First-principles data

formula  symmetry  case  theory  remark  result  measured
cubic NaAu3TiTe4  P-43m, no. 215  neutral point defect Vac_Ti, 36-atom supercell  DFT-HSE06  -  computed largest gap near EF 0.893 eV; largest atomic spin magnetic moment 0.221 μB  -
Al7P2As5  Imm2  neutral P-on-As antisite (site 1 of 3), 28-atom cell  DD-RSH-CAM  -  computed largest gap near EF 2.164 eV; computed HOMO-LUMO gap 2.164 eV  -
orthorhombic hafnium oxide  Pca21, no. 29  point defect Y_Hf, 6.25% Y-doped  DD-r2SCANH  -  computed largest gap near EF 6.086 eV; computed HOMO-LUMO gap 0.000 eV; M_tot per cell 1 μB; largest atomic spin magnetic moment 0.134 μB  undoped HfO2 (phase not stated): band gap 5.6 eV
B2NP  P-4m2  neutral B-on-P antisite, 64-atom cell  DFT-HSE06  doubtful: the k-points may have missed a band edge, or a crossing of bands  computed largest gap near EF 0.711 eV; computed HOMO-LUMO gap 0.711 eV  -
LuF3  Pm-3m  neutral Lu vacancy, 32-atom cell  DFT-HSE06  doubtful: two programs disagree under PBEsol  computed largest gap near EF 4.546 eV  -
YSc4AlN6  Cm  Se substituting for N (next to 1 Al, 3 Sc and 2 Y), 1 in 12  DFT-r2SCAN  -  computed largest gap near EF 0.730 eV; computed HOMO-LUMO gap 0.000 eV  -
cubic CaSiO3 perovskite  Pm-3m  Sr substituting for Ca, 1 in 8  DFT-HSE06  -  computed largest gap near EF 5.761 eV; computed HOMO-LUMO gap 5.761 eV  -
orthorhombic SiGe  Pmmn, no. 59  neutral point defect Li_i, 32-atom supercell  DFT-HSE06  -  computed largest gap near EF 0.573 eV; computed HOMO-LUMO gap 0.000 eV  Si0.5Ge0.5 (alloy, amorphous): optical gap 1.43 eV (film, hydrogenated a-Si,Ge:H, about 50 at.% Ge, magnetron sputtered, Tauc plot)